a-Ga-Zn-O (cation ratio Ga:Zn = 5:1), Ga atom (neighbours O at 1.92, 1.95, 2.06 and 2.09 Å; H at 1.54 Å; nearest metal Ga at 3.02 Å; 1.54 Å from the defect) at an O vacancy holding one H (charge -1; as H on metal; the missing O was bonded to 3 Ga; nearest metals Ga at 1.6 Å, Ga at 1.7 Å, Ga at 2.1 Å, Ga at 3.2 Å and Ga at 3.6 Å) | DFT-r2SCAN (remark: not checked against measurements; a learned potential made the glass; metals trap two of the electrons; without the cell's charged background, about 0.2 eV higher per unit of positive charge; with the core hole its sign may differ) | initial-state ΔBE(Ga 1s) vs. the Ga mean in the defect-free film -0.23 eV | Ga 1s binding energy shift in the initial-state approximation, relative to the same atom without the defect -0.54 eV
bare Cu2O(111), C atom (in C5H8N2; bonded to H, C and N; one of 2 alike) of reacted 1,3-dimethylimidazol-2-ylidene (turned into C5H8N2O (with O from the slab, with no bond to the surface)), coverage 0.81 per nm² | HSE06 ΔSCF on r2SCAN+rVV10 geometries (remark: not checked against measurements; another termination may be more stable; the surface is metastable, as it has a lower form; includes a rearrangement of the slab; other products may be lower; less sure, as electrons probably drifted into a level that the hole pulls down) | core-level C 1s binding-energy shift (relative to C bonded to H, C and N in gaseous IMe) 0.53 eV
HfZrO4 (HZO) (#7), pair made of W on the Hf site and a H interstitial defect, total magnetic moment 0 μB for q = +3 and 1 μB for q = +2 | r2SCAN + one-dimensional multiphonon theory with HSE06 coupling (remark: the pair isn't bound at some charges; the host also self-traps holes; such values missed their lab check badly, and real capture can be far faster) | hole capture cross-section σ_p at room temperature via direct multiphonon emission, defect charge q = +2 before capture 4.3e-24 cm²
α-cristobalite SiO2(101) surface with 4.9 OCH3 groups per nm², surface O atom (bonded to H and Si; donating an H bond to N; 1.2 Å below the adsorbate-free surface's top heavy atom) beside reacted NH3 (split into CH5N (with CH3 from the slab, with no bond to the surface) and H (on O)), surface coverage 0.61 nm⁻² | PBEsol ΔSCF on r2SCAN+rVV10 geometries (remark: its lab check passed, but had no case like this; other products may be lower) | E_B(O 1s) (adsorbate-free surface E_vac = 0, calibrated to one experimental line) 536.04 eV | O 1s core-level shift with respect to the substrate line -0.82 eV
polar orthorhombic (Pca21) HfO2 with Y on 12.5% of the cation sites and compensating vacancies on 3.12% of the O sites, (111) film at -2% biaxial strain, one quasi-random Hf28Y4O62 cell, uniform polarization reversal with oxygen crossing the cation planes, through Pbcm | HSE06 on r2SCAN+rVV10 geometries (remark: not checked against measurements) | polarisation switching barrier 199.9 meV per formula unit
an extra Sb atom in amorphous TiSi, relaxed from the largest voids, mean over sites | RPBE on r2SCAN geometries (remark: the same calculation in r2SCAN missed its lab check; a learned potential made the glass; single hops understate the barrier to diffusion) | lowest hopping barrier (single jump) 1.55 eV | saddle-point solution energy of the lowest-barrier hop vs. bulk Sb 2.68 eV
bare InAs(110) surface, recoil ejection of As from the surface, outermost As atom with 3 As-In bonds to the surface, 6.863 eV recoil along the outward surface normal, 1.57 nm² cell, 0 K, single trajectory | r2SCAN molecular dynamics | normal kinetic energy of the As atom at 13.93 fs 6.07 eV | normal kinetic energy of the As atom at 25.8 fs 4.81 eV | normal kinetic energy of the As atom at 42.39 fs 3.20 eV | normal kinetic energy of the As atom at 62.58 fs 2.12 eV | normal kinetic energy of the As atom at 86.14 fs 1.47 eV | normal kinetic energy of the As atom at 112.88 fs 1.09 eV
rutile TiO2 (P42/mnm), Pt on Ti's site, net spin 2 μB at charge +2 and 1 μB at charge +1 | DFT-r2SCAN (remark: the spin is unsure; depends on the cell's size; such energies were too low in their lab check) | vertical luminescence energy for conduction-band electron capture, initial defect charge +2 1.58 eV
a-Ga-Zn-O (cation ratio Ga:Zn = 1:1), O atom (bonded to 2 Ga and 2 Zn; 3.04 Å from the defect) at interstitial H (charge -1; as H on metal; nearest metals Zn at 1.6 Å, Zn at 1.8 Å, Ga at 3.1 Å, Ga at 3.1 Å and Zn at 3.3 Å) | DFT-r2SCAN (remark: not checked against measurements; a learned potential made the glass; usually not the lowest form at this charge; without the cell's charged background, about 0.2 eV higher per unit of positive charge; with the core hole its sign may differ) | initial-state ΔBE(O 1s) vs. the O mean in the defect-free film 0.58 eV | O 1s binding energy shift in the initial-state approximation, relative to the same atom without the defect 0.10 eV
interstitial F in a-HfO2/a-SiO2 with 1.7 per nm² of excess O, between TiN(001) electrodes, 2.0 Å from the electrode's outer plane at interface 2 (with the amorphous SiO2), 8.6×10¹³ per cm² | DFT-HSE06 (remark: one site in one model) | change in the electrode's Bader electron count caused by the defect -0.56 | net atomic charge of F from Bader analysis -0.68 e
a-In–Ga–Zn–O with cation ratio In:Ga:Zn = 1:2:1, hydroxyl's O at interstitial H (charge -1; with two electrons trapped on metals) | HSE06 ΔSCF on r2SCAN geometries (remark: a learned potential made the glass; without the cell's charged background, about 0.2 eV higher per unit of positive charge; some sites may ionize in a larger cell; most sites include a lasting rearrangement of the glass; most sites are probably less stable than at charge +1) | O 1s XPS binding-energy shift from the element's mean in the defect-free film (33-site average) 1.01 eV | O 1s binding energy minus its mean over O atoms in the defect-free film, lowest of 33 sites -0.14 eV | O 1s core-level binding energy shift relative to the O average in the defect-free film (maximum over 33 sites) 2.15 eV | O 1s core-level shift (CLS) averaged over the 4 sites with 2 Ga as bonded neighbours and referenced to the mean O binding energy in the defect-free film 1.62 eV | O 1s core-level shift (CLS) from the mean O 1s binding energy of the defect-free film, averaged over the 5 sites with 1 Ga and 1 Zn nearest neighbours 0.96 eV | O 1s core-level shift (CLS) from the mean O 1s binding energy of the defect-free film, averaged over the 5 sites with 2 In and 1 Ga nearest neighbours 1.20 eV
As substituting for Si at the metastable form of the coincidence interface of Si-terminated NiSi2(111) with N-terminated TiN(111), ground-state solute site, one solute per 0.88 nm² of interface, lattice-matched at 7:12 surface cells with a 10.9° twist, TiN strained by -2.8% and -2.8% | DFT-r2SCAN (remark: an idealized interface, with no sites tried inside the TiN; the clean interface may be only metastable) | distance from the As solute to the nearest Ni atom 2.29 Å | distance from the As solute to the nearest Si atom 2.62 Å | Q_Bader(As solute) -0.16 e | Voronoi polyhedral volume of the As solute atom 16.1 Å^3
TS-1 of the aqueous acid-hydrolysis cleavage of the Si–N bond of SiF3–NHSiH3 (cluster representing Si3N4) with H3O⁺, 2 further explicit waters, etchant at 1 mol/L, associative path; at this point: Si-O forms | B3LYP-D4/C-PCM | Si–N distance to the leaving group 1.690 Å | abs(ν_imag) 32 cm-1 | forming Si–O bond distance 2.987 Å | bond angle between the attacking and departing groups 70 °
amorphous In-Zn oxide (In:Zn = 2:1), O atom (bonded to 2 In and 2 Zn; 3.95 Å from the defect) at an O vacancy (charge 0; the missing O was bonded to 3 In and 1 Zn; nearest metals In at 1.2 Å, In at 2.2 Å, In at 2.4 Å, Zn at 2.6 Å and In at 3.6 Å) | HSE06 on r2SCAN geometries (remark: such values missed their lab check; a learned potential made the glass; it may ionize in a larger cell) | electric quadrupole coupling constant C_Q of the O-17 nucleus 3.47 MHz
TiN(100) in which 8.4 N per nm² have been replaced by O, from an initially bare slab, recoil ejection of TiO3 from the surface, E_kick = 23.21 eV away from the surface along its normal, on TiO3 as a whole incl. bridging ligands, single run, 2 Ti-N and 12 O-Ti anchoring bonds, Ti 0.36 Å below the topmost atom, 0.71 nm² cell, 0 K, fragment tracked as kicked atoms with attached ligands, dissociated ones removed | r2SCAN molecular dynamics | rise of the leaving fragment at t = 80.59 fs 3.55 Å | rise of the leaving fragment at t = 104.56 fs 4.01 Å | rise of the leaving fragment at t = 167.63 fs 5.18 Å | rise of the leaving fragment at t = 170.15 fs 5.21 Å | rise of the leaving fragment at t = 199.08 fs 5.50 Å
vapor-phase ligand metathesis of HfHI3 with AlH3 giving HfH2I2 and AlH2I | PBE0-D3(BJ)//ωB97X-D3(BJ) (remark: not checked against measurements) | ΔH_rxn at 298 K 47.4 kJ/mol
V_N defect in the interface region of HfO2 on GaN(0001), GaN side of interface 2, the N-face (000-1) of GaN facing HfO2, 6.2 Å in, 4 Ga neighbours | DFT-r2SCAN (remark: one site in one model; shallow levels aren't counted) | thermodynamically stable charge state for E_F at the GaN valence band maximum 3 e | most stable defect charge when the Fermi energy is at the bottom of the GaN conduction band 1 e
γ-InSe (R3m) with Cd on 2% of the In sites (3.4×10²⁰ cm⁻³), bulk layered crystal, periodic array of neutral dopants, site beside 3 Se and 1 In (in its layer's upper half, along z), at the undoped r2SCAN+rVV10 lattice, site symmetry 3m, no spin-orbit coupling | LAK on r2SCAN+rVV10 geometries (remark: the same calculation in HSE06 missed its lab check; another form is close in energy, and other methods may prefer it) | calculated energy gap change due to doping, between the band edges of host character -0.014 eV
Ti monomer at a B step, the kind with triangular microfacets, on Ti(0001) | transition-state theory on r2SCAN+rVV10 with PBEsol's prefactor (remark: this method missed its lab check on barriers; functionals disagree on its spin) | step-down hop rate per path at 25 °C 1.7e-09 s⁻¹ | step-down hop rate per path at 100 °C 3e-05 s⁻¹ | step-down hop rate per path at 250 °C 2.1 s⁻¹ | step-down hop rate per path at 400 °C 1000 s⁻¹
wurtzite aluminum nitride, Ni on the Al site, charge -1, spin 1, about Cs symmetry, nucleus: N with 3 Al at 1.83 to 1.86 Å and 1 Ni at 2.01 Å, 2.01 Å from the atom with the most spin, mean of 2 alike | DD-PBE0 on HSE06 geometries | ¹⁴N isotropic hyperfine coupling constant 5.28 MHz | axial part b of the ¹⁴N hyperfine interaction (A∥ = a_iso + 2b) 1.62 MHz | quadrupolar coupling constant C_Q for nitrogen-14 0.51 MHz | Voronoi spin population of the atom 0.059 electrons
La-doped polar orthorhombic HfO2 (Pca2₁) with La on 12.5% of cation sites and charge-compensating vacancies on 3.12% of O sites, biaxially strained (+2%) (001) film, one Hf28La4O62 special quasi-random supercell, monodomain state, direction 1 the long axis and direction 3 the polar axis, with P measured from fluorite | DFT (LDA) (remark: not checked against measurements; the polar phase is strongly distorted) | elastic stiffness C11 265 GPa | elastic stiffness C22 344 GPa | elastic stiffness C33 349 GPa | elastic stiffness C23 122 GPa | elastic stiffness C13 101 GPa | elastic stiffness C12 95 GPa
octafluorocyclobutane adsorbed on bare In0.5Ga0.5As(110), coverage 0.69 per nm², intact | HSE06-D3//r2SCAN+rVV10 (remark: the same calculation in r2SCAN+rVV10 missed its lab check; the alloy is an ordered stand-in) | adsorption energy, negative when adsorption is favourable -0.37 eV
Si-for-C substitution in the near-interface region of the SiO2/4H-SiC(1-100) stack, in 4H-SiC, 1.9 Å from interface 1, site coordinated by 4 Si | DFT-HSE06 (remark: one site in one model; shallow levels aren't counted) | trap charge state in equilibrium with E_F at E_v of 4H-SiC 1 e | thermodynamically stable charge state with the Fermi level at the 4H-SiC CBM 0.00 e
CuAl2 (θ phase) (211) twin boundary with Mg on Al sites, 1 solute atom per 0.74 nm² | RPBE (remark: not checked against measurements) | Rice-Wang embrittlement energy per solute atom, signed negative for embrittlers and positive for cohesion enhancers, solute not redistributed after cleavage -0.05 eV
InGaZnO4 (amorphous, surface OH: 6.9 nm⁻²), band of the wag of CH2 bonded to C and Zn (mixed with the rock of CH3 bonded to C; one mode per cell) at the reacting site before the step O-H* + O-ZnEt* → (O)2Zn* + C2H6 (earlier: ZnEt2 binds at O-H and loses Et as C2H6), lateral cell size 1.2 nm² | DFT-PBEsol (remark: not checked against measurements; one small patch, and a learned potential made the glass; rough, from few k-points) | per-cell infrared absorption intensity summed over x and y in the surface plane 3.9 km/mol
bare rutile GeO2(110), ordered monolayer of the phosphonic acid C10H6F17O3P (R-PO(OH)2 → RPO3H* + H*, R = 1H,1H,2H,2H-perfluorodecyl, H* on a surface anion), 2.24 molecules per nm², 2 per cell | rev-vdW-DF2 (remark: not checked against measurements; sensitive to the slab's thickness; protons moved, so the layer isn't quite the equation's product) | energy change per molecule on reaction of the gas with the uncoated surface (negative if energy is released) -3.66 eV | SAM formation energy per area vs the unfunctionalized surface and gas-phase precursor (favorable when negative) -8.2 eV/nm²
amorphous Ga-Zn oxide (Ga:Zn = 1:2), O atom (neighbours Zn at 1.97 Å (which has 4 O), Zn at 1.97 Å (4 O), Zn at 1.98 Å (4 O), Zn at 2.25 Å (4 O); 2.31 Å from the defect) at an O vacancy (charge 0; the missing O was bonded to 4 Zn; nearest metals Zn at 1.7 Å, Zn at 1.8 Å, Zn at 2.0 Å, Zn at 3.1 Å and Zn at 3.3 Å) | DFT-r2SCAN (remark: such values missed their lab check; a learned potential made the glass) | electric quadrupole coupling constant C_Q of the O-17 nucleus 2.68 MHz | η (EFG) 0.34
interstitial H near the interface of Al2O3 on Ge(001), 0.9 Å into the amorphous Al2O3 from interface 1, the upper (001) face of Ge against Al2O3, bonded to 1 O at charge +1, bonded to 1 O at charge -1 | DFT-HSE06 (remark: one site in one model; the H stays a proton, with its electrons on the stack's own atoms) | net spin polarization N↑ − N↓ in charge state -1 0.00 μ_B | d(H–O), shortest bond of the H atom, q = -1 1.021 Å | q_IAO(H), charge state -1 0.38 e
Al(111) with Ir on 1/4 of the lattice sites of the first layer | r2SCAN+rVV10 (remark: the added element's arrangement is assumed) | E_vac − E_F 4.21 eV
one chlorine atom introduced into the amorphous W4N structure, no ZPVE, mean of per-cell values | DFT-r2SCAN (remark: not checked against measurements; a most stable site has a host atom moved to another place, and a lower one may have been missed; a learned potential made the glass) | dissolution energy per atom from gaseous Cl2 at the most stable site 0.76 eV
Ga7AlAs8 (#216), Gd on the Ga site, ordered alloy, 24g site, 4 As neighbours at a mean 2.46 Å | DFT-r2SCAN | Bader charge of the Gd atom in charge state 0 1.65 e
Mo3Si (trimolybdenum silicide) (#223), S bound to the Si vacancy, Si vacancy creation plus S insertion beside 12 Mo, chemical potentials set by S2 gas and pure silicon | RPBE on rescaled r2SCAN geometries (remark: not checked against measurements) | solution energy without ZPE correction 2.16 eV | E_sol incl. r2SCAN ZPE 2.17 eV